When KSn2SbSe6 (P-31m) is calculated with r2SCAN, the net magnetic moment μ is 0.00 μB per atom. We ran r²SCAN+rVV10 on GaPSe2S2 (C2) and found that its mass per unit volume is 3.73 g/cm^3, its signed distance to the hull of all other phases (positive above) is 2 meV atom⁻¹ and its cohesive energy per atom is 3.45 eV per atom. When BeAl2Se4 (Pmn2_1) is calculated with ensemble Monte Carlo (on r²SCAN's valleys corrected by HSE06), the drift velocity of electrons in an electric field of 100 kV/cm is 1.32 10⁷ cm/s. We ran r²SCAN+rVV10 on ordered GeTe0.75S0.25 (R3m) and found that its mass per unit volume is 5.62 g/cm^3, its signed distance to the hull of all other phases (positive above) is 69 meV atom⁻¹ and its cohesive energy per atom is 3.41 eV per atom. We ran r²SCAN+rVV10 on CdIn (P4/nmm) and found that its current spin polarization P (majority minus minority) is 0.00 %, its rms Fermi velocity is 14.25 10⁵ m/s, its lowest intraband plasma frequency over all polarization directions is 7.64 eV, its ρ0λ is 9.3 10⁻¹⁶ Ω m², its resistivity × electron MFP, best axis is 8.3 10⁻¹⁶ Ω m² and its resistivity–mean free path product along the least favorable axis is 12.3 10⁻¹⁶ Ω m². We ran r2SCAN on Os2TiAl (211) (P4/mmm) and found that its surface energy γ is 3.10 J/m^2. When ordered Mg0.2Zn0.8Te (I-4) is calculated with HSEsol, of the electrons alone, at long wavelengths, the refractive index anisotropy (Δn) is 0.001 and the n is 2.626. We ran r²SCAN+rVV10 on Bi2Sb (105) (I4/mmm) and found that its surface energy γ is 0.40 J/m^2. When AlSiTe (R-3m) is calculated with optB86b-vdW, the mass per unit volume is 3.72 g/cm^3 and the signed distance to the hull of all other phases (positive above) is 3 meV atom⁻¹. We ran HSE06 on ordered Hf0.25Zr0.75O2 (I-42m) and found that its theoretical smallest valence-to-conduction band separation at the same k-point is 5.88 eV. When Cu(BF4)F (P-1) is calculated with r²SCAN+U+rVV10, the volume per atom is 11.6 Å^3/atom. When Cs2AgNbTe4 (P-1) is calculated with HSE06, the theoretical smallest valence-to-conduction band separation at the same k-point is 1.64 eV and the theoretical band-gap energy (incl. SOC) is 1.56 eV. When ordered Ga0.2Al0.8As (P2_1) is calculated with HSE06, the theoretical electronic band gap is 2.16 eV. We ran a learned potential, at 300 K with vibrations, on a structure that the potential relaxed and DFT didn't on Ca4PtGa12 (Im-3m) and found that its volume at 300 K from a machine-learned potential including vibrational effects is 19.69 Å^3/atom. Experimentally, CdGeAs2 (I-42d) has a bulk modulus of 70 GPa. We ran r2SCAN on chalcopyrite CdGeAs2 and found that its bulk modulus B0 is 61 GPa. When CsLa2AgHgTe5 (P2_1/c) is calculated with r2SCAN, the bulk modulus B0 is 24 GPa. When CdSn3GeTe4Se (P3m1) is calculated with r²SCANh, the enthalpy of formation is -0.28 eV per atom. We ran r2SCAN on YHfTaB6 (P6mm) and found that its enthalpy of formation is -0.87 eV per atom. When CuSi2P3 (13-3) (Cc) is calculated with r2SCAN, the surface energy γ is 0.97 J/m^2. When Ga3P4H3 (Cmc21) is calculated with HSEsol (remark: without LO-TO splitting), the maximum zone-center phonon frequency (no LO-TO splitting) is 2433 cm⁻¹. When Ga3AlSb2As2 (P-4m2) is calculated with HSE06, the theoretical electronic band gap is 0.99 eV. When Th3Ni3Sb4 (I-43d) is calculated with r2SCAN, the ε_inf is 23.47, the lowest optical phonon frequency at Γ is 76 cm⁻¹ and the highest phonon frequency at Γ with the non-analytical term correction is 195 cm⁻¹. When AgGaTeS (Cc) (temperature: 900, bands: hse06, carriers: electrons, doping: 19) is calculated with phonons at Γ and the response to a field (r²SCAN), the static permittivity entered in the AMSET transport calculation is 11.0 and the effective polar optical phonon energy is 28 meV. We ran r²SCAN+rVV10 on Si3C4 (Pbam) and found that its bulk modulus B0 is 234 GPa. We ran r²SCAN+rVV10 on NbW5B3 (Ima2) and found that its enthalpy of formation is -0.33 eV per atom. We ran r2SCAN on LiAl2TaN4 (Pmn2_1) and found that its dh is 3.1 pC/N, its minimum principal piezoelectric strain coefficient for a field along the polar axis is -3.4 pC/N, its highest piezoelectric charge constant in shear is 10.2 pC/N, its maximum thickness-shear mode (TSM) coupling k² is 7.6 % and its clamped piezoelectric film sensing FoM is 9.2 GV/m. When ZnB2O4 (I-4) (temperature: 300) is calculated with Boltzmann equation in r²SCAN, the mean κ_lat at T = 300 K obtained by solving the phonon Boltzmann equation with r2SCAN force constants is 28.42 W/(m K), the lattice contribution to the thermal conductivity along the least conducting axis at 300 K, calculated by solving the BTE with the r²SCAN functional is 28.16 W/(m K), the ratio of largest to smallest principal lattice thermal conductivity at 300 K from the phonon Boltzmann equation at the r²SCAN level is 1.03, the average relative linewidth ⟨Γ/ω⟩ at 300 K from the r2SCAN phonon Boltzmann equation is 0.98 % and the off-diagonal fraction κOD/κL at 300 K (BTE, r2SCAN) is 0.77 %. When NdPt2B2C (I4/mmm) is calculated with linear response in r²SCAN, the dimensionless e-ph coupling constant is 0.99. When Cs2Te2 (Pbam) (temperature: 600, bands: hse06, doping: 21) is calculated with Boltzmann transport at a constant relaxation time (r²SCAN's bands fitted to HSE06's, with spin-orbit coupling), the Seebeck coefficient at 600 K and an electron concentration of 10²¹ cm⁻³ in the constant relaxation time approximation is -108 μV/K, the conductivity effective mass m*c at 600 K for an electron concentration of 10²¹ cm⁻³ is 2.14 mₑ, the n-type Fermi surface complexity factor Nv*K* (10²¹ cm⁻³, 600 K) is 0.9, the maximum n-type power factor at 600 K (τ = 10 fs) is 18.0 μW/(cm K²), the maximum n-type power factor along the best axis at 600 K (τ = 10 fs) is 31.0 μW/(cm K²) and the best-to-worst-axis S²σ ratio at 600 K, at the electron concentration that maximises the best-axis S²σ is 4.9. We ran r²SCAN+D3 on NaBaAsTe3 (P-3) and found that its volume per atom is 35.4 Å^3/atom. When Mn5Fe2H12 (R3) is calculated with r2SCAN, the maximum local magnetic moment is 3.71 Bohr magnetons, the μ_0M_s is 0.39 T, the abs(P(EF)) is 19 % and the ferromagnetic stabilization energy relative to the lowest competing magnetic order is -110 meV per magnetic atom. We ran rev-vdW-DF2 on ZrMo6O20 (C2/m) and found that its net magnetic moment μ is 0.00 μB per atom.